Computed values

reaction MoCp2Cl2* → MoCpCl2* + (Cp)* on Mo(110) by harmonic transition-state theory on r²SCAN+rVV10//rev-vdW-DF2 (remark: the same calculation in rev-vdW-DF2 missed its lab check on barriers; the path may rise further; it probably has a faster way to split; only an estimate, as no saddle converged; further bonds break past the saddle) → log10 of the forward rate constant in s⁻¹ (200 °C) 11.5, log10 of the forward rate constant in s⁻¹ (300 °C) 11.8, log10 of the forward rate constant in s⁻¹ (400 °C) 11.9, log10 of the backward rate constant in s⁻¹ (300 °C, per site at unit coverages) -15.9, log10 of the reaction probability per collision from the gas (300 °C) 0.0
the reaction Ru(CH2CHCH2)* + O* → Ru(CH2CCH2)* + OH* on Ru(0001) by harmonic transition-state theory on r²SCAN+rVV10//rev-vdW-DF2 (remark: the same calculation in rev-vdW-DF2 missed its lab check on barriers) → log10 of the forward rate constant in s⁻¹ (200 °C, per site at unit coverages) -6.5, log10 of the forward rate constant in s⁻¹ (300 °C, per site at unit coverages) -3.3, log10 of the forward rate constant in s⁻¹ (400 °C, per site at unit coverages) -0.9, log10 of the backward rate constant in s⁻¹ (300 °C, per site at unit coverages) 1.8
reaction SiH<sub>2</sub>CH<sub>3</sub>* → CH<sub>3</sub>* + SiH<sub>2</sub>* on Si-terminated IrSi(011) (axes b < a < c) by harmonic transition-state theory on rev-vdW-DF2 (remark: this method missed its lab check on barriers) → log10 of the forward rate constant in s⁻¹ (200 °C) 3.9, log10 of the forward rate constant in s⁻¹ (300 °C) 5.4, log10 of the forward rate constant in s⁻¹ (400 °C) 6.5, log10 of the backward rate constant in s⁻¹ (300 °C, per site at unit coverages) 2.9
splitting of chemisorbed CH<sub>2</sub>NH into adsorbed CHNH and a hydrogen adatom on Al-terminated Al<sub>3</sub>Ti(110) by harmonic transition-state theory on r²SCAN+rVV10//rev-vdW-DF2 (remark: the same calculation in rev-vdW-DF2 missed its lab check on barriers) → log10 of the forward rate constant in s⁻¹ (200 °C) 7.6, log10 of the forward rate constant in s⁻¹ (300 °C) 8.5, log10 of the forward rate constant in s⁻¹ (400 °C) 9.2, log10 of the backward rate constant in s⁻¹ (300 °C, per site at unit coverages) 10.1, log10 of the reaction probability per collision from the gas (300 °C) 0.0
the reaction C2H4* → 2 CH2* on Mo/Si-terminated tetragonal MoSi2(110) by harmonic transition-state theory on optB88-vdW//rev-vdW-DF2 (remark: the same calculation in rev-vdW-DF2 missed its lab check on barriers) → log10 of the forward rate constant in s⁻¹ (200 °C) -1.3, log10 of the forward rate constant in s⁻¹ (300 °C) 1.4, log10 of the forward rate constant in s⁻¹ (400 °C) 3.3, log10 of the backward rate constant in s⁻¹ (300 °C, per site at unit coverages) 0.7, log10 of the reaction probability per collision from the gas (300 °C) -6.1
bond-breaking step that turns adsorbed IrHF<sub>5</sub> into adsorbed IrF<sub>5</sub> plus hydrogen adatom on Al/Ir-terminated IrAl(110) by harmonic transition-state theory on RPBE//rev-vdW-DF2 → log10 of the forward rate constant in s⁻¹ (200 °C) 12.2, log10 of the forward rate constant in s⁻¹ (300 °C) 12.4, log10 of the forward rate constant in s⁻¹ (400 °C) 12.5, log10 of the backward rate constant in s⁻¹ (300 °C, per site at unit coverages) 2.6
CCHCCHCHCHCO(ads) → CHCHCHCCHC(ads) + CO(ads) on Rh(111) by harmonic transition-state theory on r²SCAN+rVV10//rev-vdW-DF2 (remark: the same calculation in rev-vdW-DF2 missed its lab check on barriers; the slab's lower magnetic state isn't used) → log10 of the forward rate constant in s⁻¹ (200 °C) 5.6, log10 of the forward rate constant in s⁻¹ (300 °C) 7.0, log10 of the forward rate constant in s⁻¹ (400 °C) 8.1, log10 of the backward rate constant in s⁻¹ (300 °C, per site at unit coverages) 1.1
the reaction Al(N(CH3)2)3Br* → Al(N(CH3)2)3* + Br* on Al/Sc-terminated Al3Sc(111) by harmonic transition-state theory on r²SCAN+rVV10//rev-vdW-DF2 (remark: the same calculation in rev-vdW-DF2 missed its lab check on barriers) → log10 of the forward rate constant in s⁻¹ (200 °C) 8.5, log10 of the forward rate constant in s⁻¹ (300 °C) 9.6, log10 of the forward rate constant in s⁻¹ (400 °C) 10.3, log10 of the backward rate constant in s⁻¹ (300 °C, per site at unit coverages) 5.3
Langmuir–Hinshelwood step H* + Ti(CH<sub>3</sub>)<sub>2</sub>* → Ti(CH<sub>3</sub>)* + CH<sub>4</sub>* over silicon-terminated C49-TiSi<sub>2</sub>(021) (a < c < b cell) by harmonic transition-state theory on r²SCAN+rVV10//rev-vdW-DF2 (remark: the same calculation in rev-vdW-DF2 missed its lab check on barriers; a bond is so stretched that an adsorbate may be little more than its pieces; the barrier may be far too high, as the path may not begin at the reactant's lowest pose; the path may not begin at the reactant's pose) → log10 of the forward rate constant in s⁻¹ (200 °C, per site at unit coverages) 0.8, log10 of the forward rate constant in s⁻¹ (300 °C, per site at unit coverages) 3.1, log10 of the forward rate constant in s⁻¹ (400 °C, per site at unit coverages) 4.7
elementary step SiCl<sub>2</sub>(CH<sub>3</sub>)<sub>2</sub>* + * → SiCl(CH<sub>3</sub>)<sub>2</sub>* + Cl* on W(110) by harmonic transition-state theory on r²SCAN+rVV10//rev-vdW-DF2 (remark: the same calculation in rev-vdW-DF2 missed its lab check on barriers) → log10 of the forward rate constant in s⁻¹ (200 °C) 7.8, log10 of the forward rate constant in s⁻¹ (300 °C) 8.6, log10 of the forward rate constant in s⁻¹ (400 °C) 9.2, log10 of the backward rate constant in s⁻¹ (300 °C, per site at unit coverages) -9.3, log10 of the reaction probability per collision from the gas (300 °C) -0.8
splitting of CH<sub>3</sub>* into CH<sub>2</sub>* and H* on the (111) face of iridium already carrying 7.8 CH<sub>3</sub> per square nanometer, simulation cell of 1.03 nm² in the surface plane by harmonic transition-state theory on optB88-vdW//rev-vdW-DF2 (remark: the same calculation in rev-vdW-DF2 missed its lab check on clean surfaces' barriers) → log10 of the forward rate constant in s⁻¹ (200 °C) 10.4, log10 of the forward rate constant in s⁻¹ (300 °C) 10.9, log10 of the forward rate constant in s⁻¹ (400 °C) 11.3
reaction CH2C(C)CH2* → CH2C(C)CH* + H* on Al-terminated RuAl(100) precovered with 1.9 tmm per nm², 1.07 nm² cell, tmm: trimethylenemethane by harmonic transition-state theory on RPBE//rev-vdW-DF2 → log10 of the forward rate constant in s⁻¹ (200 °C) -5.4, log10 of the forward rate constant in s⁻¹ (300 °C) -2.2, log10 of the forward rate constant in s⁻¹ (400 °C) 0.1, log10 of the backward rate constant in s⁻¹ (300 °C, per site at unit coverages) 9.4
splitting of chemisorbed MoO(OH)Cl<sub>2</sub> into adsorbed MoO<sub>2</sub>Cl<sub>2</sub> and a hydrogen adatom on Si-terminated Mo<sub>5</sub>Si<sub>3</sub>(110) by harmonic transition-state theory on rev-vdW-DF2 (remark: this method missed its lab check on barriers; a bond is so stretched that an adsorbate may be little more than its pieces; a lower path, on which other bonds change too, may exist; the barrier may be far too high, as the path may not begin at the reactant's lowest pose) → log10 of the forward rate constant in s⁻¹ (200 °C) -1.4, log10 of the forward rate constant in s⁻¹ (300 °C) 1.1, log10 of the forward rate constant in s⁻¹ (400 °C) 2.9
WOF<sub>3</sub>(ads) → WF<sub>3</sub>(ads) + O(ads) on Si-terminated tetragonal WSi<sub>2</sub>(112) by harmonic transition-state theory on rev-vdW-DF2 (remark: this method missed its lab check on barriers; a much lower path may exist) → log10 of the forward rate constant in s⁻¹ (200 °C) -2.2, log10 of the forward rate constant in s⁻¹ (300 °C) 0.4, log10 of the forward rate constant in s⁻¹ (400 °C) 2.2
reaction AlH2(N(CH3)3)* → AlH2* + N(CH3)3* on Al-terminated γ-TiAl(110) by harmonic transition-state theory on r²SCAN+rVV10//rev-vdW-DF2 (remark: the same calculation in rev-vdW-DF2 missed its lab check on barriers; the slab's lower magnetic state isn't used) → log10 of the forward rate constant in s⁻¹ (200 °C) 6.1, log10 of the forward rate constant in s⁻¹ (300 °C) 7.4, log10 of the forward rate constant in s⁻¹ (400 °C) 8.3, log10 of the backward rate constant in s⁻¹ (300 °C, per site at unit coverages) 7.9
the reaction CH3CH(CH)NCHCH* → CH3C(CH)NCHCH* + H* on Ni/Si-terminated NiSi(010) (axes b < a < c) by harmonic transition-state theory on optB88-vdW//rev-vdW-DF2 (remark: the same calculation in rev-vdW-DF2 missed its lab check on barriers) → log10 of the forward rate constant in s⁻¹ (200 °C) 4.8, log10 of the forward rate constant in s⁻¹ (300 °C) 6.2, log10 of the forward rate constant in s⁻¹ (400 °C) 7.3, log10 of the backward rate constant in s⁻¹ (300 °C, per site at unit coverages) 2.5